* VRbCl3 [P6_3/mmc, hexagonal], +2.25% (0001) biaxial strain, out-of-plane dimension fixed: MACE-MPA-0 (machine-learned potential) E_strain 2.437 meV per atom, direction-averaged in-plane stress σ_ip (positive for tension) 0.514 GPa
* cubic perovskite TiBaO3, -4.5% (110) biaxial strain, out-of-plane dimension fixed: DFT (PBE) E_strain 77.37 meV per atom, direction-averaged in-plane stress σ_ip (positive for tension) -23.60 GPa
* zinc-blende InP [F-43m], +2% biaxial strain in the (001) plane, other dimensions held: PET-OMat-S (machine-learned potential) E_strain 8.122 meV per atom, direction-averaged in-plane stress σ_ip (positive for tension) 2.354 GPa
* InGa4AlN6 [Cm], +2% uniaxial strain along [100]: DFT-LDA E_strain 3.662 meV per atom, uniaxial normal stress (compression negative) 5.216 GPa
* 1T-HfS2, biaxially strained by -1.5% in the (0001) plane: PBE+D3(BJ) E_strain 5.574 meV per atom, direction-averaged in-plane stress σ_ip (positive for tension) -2.720 GPa
* GaIn3P4 [P3m1, trigonal], +2% uniaxial deformation along [1-100], cell otherwise fixed: SevenNet-0 (machine-learned potential) E_strain 2.998 meV per atom, uniaxial normal stress (compression negative) 1.917 GPa
* L12 InPt3 [Pm-3m, cubic], biaxially strained by -1.6% in the (111) plane: SevenNet-l3i5 (machine-learned potential) E_strain 7.463 meV per atom, direction-averaged in-plane stress σ_ip (positive for tension) -4.710 GPa
* Cd3MgTe4 [Cm, monoclinic], biaxially strained by +1.2% in the (010) plane: DFT-LDA E_strain 1.954 meV per atom, direction-averaged in-plane stress σ_ip (positive for tension) 0.780 GPa
* AlGa3N4 [P-43m, cubic], [111] axis strained uniaxially by +0.5%: DFT (PBEsol) E_strain 0.299 meV per atom, uniaxial normal stress (compression negative) 1.852 GPa
* Sr2NbTiO6 [P4/mmm], +1.5% shear strain between [110] and [001]: CHGNet 0.3.0 (machine-learned potential) E_strain 0.459 meV per atom, shearing stress 0.741 GPa
* SiGe [I-4m2, tetragonal], biaxially strained by -2.4% in the (001) plane: GFN1-xTB (tight binding) E_strain 10.58 meV per atom, direction-averaged in-plane stress σ_ip (positive for tension) -3.135 GPa
* ZnTi4GeC2 [P-6m2, hexagonal], biaxially strained by +1% in the (10-10) plane: PET-MAD-S 1.6 (machine-learned potential) E_strain 2.348 meV per atom, direction-averaged in-plane stress σ_ip (positive for tension) 2.747 GPa